Crystal, Space group, System, Theory, Remark, Result
"CF2 adsorbed on TiN(111), with a full layer of O in the places of the next N", -, "coverage 1.08 per nm², intact", vdW-DF2, not checked against measurements; an idealized termination, adsorption energy (negative if bound) -0.33 eV
a-Al₂O₃ with a surface OH coverage of 7.2 per nm², -, "Mo(CO)6 adsorbed on a full inhibitor layer of iodoethane (bound by EtI + H* → C2H5* + HI; 4.5 per nm²), 1.11 nm² surface unit cell", transition-state theory on HSE06-D3(BJ)//r2SCAN+rVV10, not checked against measurements; one patch of a glass that a learned potential made; the slab has a lower form; with estimated vibrations, Arrhenius activation energy of molecular desorption (250 °C) 0.55 eV; log10 of the rate constant of molecular desorption in s⁻¹ (150 °C) 9.8; log10 of the rate constant of molecular desorption in s⁻¹ (250 °C) 11.1; log10 of the rate constant of molecular desorption in s⁻¹ (350 °C) 12.0
amorphous HfO2 with 6.7 OH per nm², -, "reaction [C4H9S]* + Hf(NEtMe)4 → NEtMe* + [C4H9S]Hf(NEtMe)3 (Hf(NEtMe)4 = tetrakis(ethylmethylamido)hafnium) at a full inhibitor layer of butanethiol (bound by BuSH + OH* → C4H9S* + H2O; 3.3 per nm²), 1.19 nm² cell", optB88-vdW//r2SCAN+rVV10, not checked against measurements; one patch of a glass that a learned potential made, reaction energy (from the separated reactants to the adsorbed products) -0.80 eV; reaction energy (from the separated reactants to the separated products) 0.18 eV
rock-salt MgO, -, "F substituting for O next to a Mg vacancy, charge -1, atom: F with 5 Mg at 2.06 to 2.18 Å, part of the defect", r2SCAN, -, Bader charge of F (ground state) -0.92 e
the reaction SiH3* → SiH2* + H* on Ru(0001), -, -, optB88-vdW//rev-vdW-DF2, the same calculation in rev-vdW-DF2 missed its lab check, activation barrier from the adsorbed reactant 0.01 eV
am-Ga₂O₃, -, "Ga atom (bonded to 5 O; 3.35 Å from the defect) at interstitial H (charge +1; as a hydroxyl; nearest metals Ga at 2.4 Å, Ga at 2.6 Å, Ga at 2.6 Å, Ga at 3.1 Å and Ga at 3.4 Å)", HSE06 on r2SCAN geometries, such values missed their lab check; a learned potential made the glass; includes a lasting rearrangement of the glass, quadrupole coupling C_Q of ⁷¹Ga -7.4 MHz
bare Cu(100) surface, -, "ordered monolayer of the carboxylic acid C13H26O2 (R-COOH → RCOO* + ½ H2, R = dodecyl), 1-molecule cell, 3.94 molecules/nm²", optB88-vdW on rev-vdW-DF2 geometries, not checked against measurements, "reaction energy per molecule (from the uncoated surface and the gas, negative if favourable) -2.38 eV"
a-Al₂O₃/a-InGaZnO₄ stack, -, Zn atom (bonded to 5 O at 1.97 to 2.28 Å; 6.8 Å into the amorphous InGaZnO4 from the interface) in a stack, r2SCAN ΔSCF on HSE06 geometries, atoms' shifts narrowly missed their lab check; one small model of the interface, core-level Zn 2p binding-energy shift (relative to the mean line inside the amorphous InGaZnO4) -0.42 eV
CoSi₂, "Fm-3m, no. 225", "fluorite structure, [100] tension at a constant hydrostatic pressure of 8 GPa, other stress components relaxed, stress and strain relative to the hydrostatic state", r2SCAN, "run without spin, though a magnetic state lies lower at the highest stress; past the first instability in r2SCAN", strain enthalpy (at 60% tensile strain) 1191.0 meV/atom; strain enthalpy (at 62.5% tensile strain) 1267.0 meV/atom; strain enthalpy (at 65% tensile strain) 1342.5 meV/atom; strain enthalpy (at 67.5% tensile strain) 1417.4 meV/atom; strain enthalpy (at 70% tensile strain) 1491.3 meV/atom
bcc Mo(110)/O (45.2 at./nm²)/fcc Cu(111) stack, -, "bottom-to-top order, 11:14 surface-cell match, maximum strain 1.7%, 4° twist between close-packed rows of successive crystals", LDA + Landauer transport, the same calculation in r2SCAN missed its lab check on sharp joins of pure metals; an idealized interface; its magnetic state is unsure; a lower structure may exist, specific resistance 10.7 fΩ m²; mean electron reflection probability (incident from the lower Mo) 92.9 %; mean electron reflection probability (incident from the upper Cu) 92.3 %; Landauer conductance per area 0.08625 ×10¹⁵ S/m²
Si(100)-(2×1) with H-Si-Si-H surface dimers (one H per dimer atom), -, "reaction Si-H* + Hf(MeCp)2Me(OMe) → Si-Hf(MeCp)2(OMe)* + CH4 (Hf(MeCp)2Me(OMe) = methoxo(methyl)bis(methylcyclopentadienyl)hafnium), 1.18 nm² surface unit cell", rev-vdW-DF2//r2SCAN+rVV10, not checked against measurements, reaction energy (from the separated reactants to the separated products) -1.06 eV
clean W(100) surface, -, "one impact of a neutral 15 eV He atom, incident along the normal, on a line that passes 0.81 Å from W at the top and 1.67 Å from W 1.5 Å below the top, slab at 0 K", r2SCAN molecular dynamics, "not checked against measurements; one trajectory, not a mean", number of the slab's bonds left broken 0.00
gaseous SiBr3, -, name: tribromosilyl radical, ωB97M-V//ωB97X-D3(BJ), not checked against measurements, vertical ionization energy 8.63 eV; vertical electron affinity 2.23 eV; adiabatic electron affinity 3.21 eV; anion vertical detachment energy 3.89 eV
Os, "P6₃/mmc, no. 194", substitutional P solute on the Os site at the (0001) deformation fault (I2), r2SCAN, -, Bader charge of P (on the site nearest the fault plane) -0.24 e; distance from P to its nearest atom (on the site nearest the fault plane) 2.551 Å; Bader charge of P (far from the fault) -0.21 e; distance from P to its nearest atom (far from the fault) 2.562 Å; relaxation volume (far from the fault) -1.0 Å³
a shorted capacitor of wurtzite AlN (0001) between Ti(0001) electrodes, -, "8 cation planes thick, hcp Ti strained to fit the film, single domain", PBEsol on r2SCAN+rVV10 geometries, the same calculation in HSE06 missed its lab check; the electrode is strained by up to 5.9%; an interface reacted, electron barrier (interface that the polarization points away from) 1.70 eV; electron barrier (interface that the polarization points toward) 2.67 eV; hole barrier (interface that the polarization points away from) 2.55 eV; hole barrier (interface that the polarization points toward) 1.58 eV
reaction Rh(Me-amd)(CO)* → Rh(CO)* + Me-amd* on Si-terminated MnP-type RhSi(011) (axes b < a < c), -, "Me-amd: N,N'-dimethylacetamidinate", harmonic transition-state theory on r2SCAN+rVV10//rev-vdW-DF2, the same calculation in rev-vdW-DF2 missed its lab check on barriers, "log10 of the forward rate constant in s⁻¹ (200 °C) 8.0; log10 of the forward rate constant in s⁻¹ (300 °C) 8.8; log10 of the forward rate constant in s⁻¹ (400 °C) 9.3; log10 of the backward rate constant in s⁻¹ (300 °C, per site at unit coverages) 9.4"
F at an interstitial site in amorphous Ga-Zn oxide (Ga:Zn = 1:5 at. ratio), -, "at a site where it rests at charge -1 as a fluoride ion, with F bonded to Zn at 2.09 Å, Zn at 2.20 Å, Zn at 2.31 Å, Zn at 2.42 Å, Fermi level at the conduction band minimum, against ½F2", HSE06 (relaxed in HSE06), a learned potential made the glass; not checked against measurements; one site in one model, formation energy (charge -1) -3.63 eV
amorphous InGaZnO_x (In/Ga/Zn molar ratio 4/1/1), -, "In atom (bonded to 6 O; 3.81 Å from the defect) at an O vacancy (charge 0; the missing O was bonded to 2 In, 1 Ga and 1 Zn; nearest metals Ga at 1.3 Å, In at 2.0 Å, In at 2.4 Å, Zn at 2.5 Å and In at 3.5 Å)", HSE06 on r2SCAN geometries, "such values missed their lab check, which had only other elements; a learned potential made the glass", quadrupole coupling C_Q of ¹¹⁵In 262 MHz
originally adsorbate-free amorphous InGaZnO₄ following an uptake of 7.7 HF per nm², -, surface unit cell of 1.16 nm², r2SCAN+rVV10, "a rebuilt layer, which a real surface needn't reach; one patch of a glass that a learned potential made", number of broken back bonds in the cell 7
the gas-phase reaction cyclo[CH(SiI3)CHCHCHCH] → Cp + SiI3, -, -, a collision-limit estimate on PBE0-D3(BJ) with Lindemann falloff, not checked against measurements, "log10 of an upper bound on the rate constant in s⁻¹ (300 °C, in 100 Pa of N2) -4.2"
α-quartz SiO₂, "P3₂21, no. 154", "Ge substituting for Si next to Ge substituting for Si, charge state 0", r2SCAN, such values missed their lab check, initial-state O 1s binding-energy shift from the perfect crystal (one atom 0.7 Å from the defect's centre) 0.47 eV; initial-state O 1s binding-energy shift from the perfect crystal (mean over 2 atoms 2.3 Å from the defect's centre) 0.25 eV; initial-state O 1s binding-energy shift from the perfect crystal (one atom 2.7 Å from the defect's centre) 0.22 eV; initial-state O 1s binding-energy shift from the perfect crystal (one atom 2.8 Å from the defect's centre) 0.22 eV; initial-state O 1s binding-energy shift from the perfect crystal (mean over 2 atoms 2.9 Å from the defect's centre) 0.21 eV; initial-state Si 2p binding-energy shift from the perfect crystal (mean over 2 atoms 3.5 Å from the defect's centre) -0.01 eV
clean (110) facet of rutile-structured SnO₂, -, "reaction Sn(CH3COO)2* + CH3COOH(g) → Sn(CH3COO)3* + H* (on O) at a top Sn atom (originally bonded to 5 O), surface unit cell of 1.29 nm²", rev-vdW-DF2//r2SCAN+rVV10, not checked against measurements; a state may be metastable; sensitive to the slab's thickness, reaction energy of the ligand's uptake -0.93 eV
molybdenite (MoS₂), "P6₃/mmc, no. 194", Zr substituting for Mo, r2SCAN+rVV10 with HSE06 band edges, less sure for a partly filled d or f shell, transition level above valence band (0/-1) 0.37 eV; transition level below conduction band (0/-1) 1.10 eV; transition level above valence band (-1/-2) 0.79 eV; transition level below conduction band (-1/-2) 0.69 eV
gas-phase DEA reaction CrBr₃ + e⁻ → CrBr₂⁻ + Br, -, -, r2SCAN-D4//ωB97X-D3(BJ), not checked against measurements, thermochemical threshold energy at 0 K -0.04 eV
A-type La₂O₃, -, "La vacancy, charge 0, spin 1/2, about C1 symmetry, nucleus: La with 7 O at 2.27 to 2.93 Å, 4.74 Å from the atom with the most spin", HSE06, "a lower, rearranged state exists; the state is in doubt; the isotropic part lacks core polarization", principal ¹³⁹La hyperfine value (smallest in size) 1.93 MHz; principal ¹³⁹La hyperfine value (middle in size) 2.05 MHz; principal ¹³⁹La hyperfine value (largest in size) 3.48 MHz
the reaction Mo(NH)(OH)* → Mo(H2O)N* on Mo/N-terminated β-Mo2N(001), -, -, rev-vdW-DF2, this method missed its lab check, activation barrier from the adsorbed reactant 2.28 eV
Ir, "Fm-3m, no. 225", "O atoms dispersed at random in the lattice interstices, defect-to-lattice-site ratio 5.8:100", r2SCAN on PBEsol geometries, -, rough share of the projected density of states at the Fermi level (on Ir) 99 %; rough share of the projected density of states at the Fermi level (on O) 1 %
SrAg₂Si₂, "I4/mmm, no. 139", after r2SCAN structural relaxation, r2SCAN, -, ballistic conductance per area (across the (001) plane) 0.540 ×10¹⁵ S/m²; ballistic conductance per area (across the (100) plane) 0.453 ×10¹⁵ S/m²; ballistic conductance per area (across the (110) plane) 0.451 ×10¹⁵ S/m²; ballistic conductance per area (across the (101) plane) 0.468 ×10¹⁵ S/m²; ballistic conductance per area (across the (111) plane) 0.456 ×10¹⁵ S/m²
PH₂ on Pt(111), -, -, rev-vdW-DF2, -, shortest bond from adsorbate P to surface Pt 2.24 Å; P-H bond length within the adsorbate 1.42 Å
Si₀.₅Ge₀.₅(100) 2×1 with a single H bonded to each dimer atom, -, "etch step (*Ge)(*GeH)(*Si)SiF + HF(g) → (*Ge)(*Si)SiF2 + *GeH2 (HF breaking the Si-Ge dimer bond), bonded neighbors of one Si in the initial state: F (1.61 Å), Si (2.36 Å), Ge (2.39 Å), Ge (2.45 Å), lateral cell area 1.22 nm²", rev-vdW-DF2//r2SCAN+rVV10, r2SCAN+rVV10 missed its lab check on barriers; one random arrangement of the alloy, activation barrier (from the adsorbed state) 1.29 eV; transition-state energy (relative to the separated reactants) 0.96 eV; reverse barrier 2.30 eV
cyclo[CH2CH2CH2CH2CH] adsorbed on N-terminated ε-TaN(10-11), -, -, rev-vdW-DF2, -, net Bader charge on the adsorbate -0.47 e; work function change on adsorption (one adsorbate per 1.12 nm²) -0.62 eV; highest harmonic wavenumber of the adsorbate 3005 cm-1
Ni(CO)₄(a) → Ni(CO)₃(a) + CO(a) at the Si-terminated NiSi₂(111) surface, -, -, RPBE//rev-vdW-DF2, "the reactant is unbound in this method, so this means little", activation barrier from the adsorbed reactant 0.98 eV